With r2SCAN, we obtain for LiBrO4·H2O (C2/c) a conduction-band effective mass along b of 0.78 m_e, a me* at 10° from the ab-plane normal of 0.90 m_e and a me* (10° from [100]) of 1.1 m_e.